unsupported 8-cation-layer HfO2 (011) slab cleaved from the monoclinic P21/c phase, H2O uptake: 5 per 37 Å² per face
functional: r2SCAN+rVV10
remark: not checked against measurements
⟨q_Bader⟩ of surface H2O not bound to cations: -0.02 e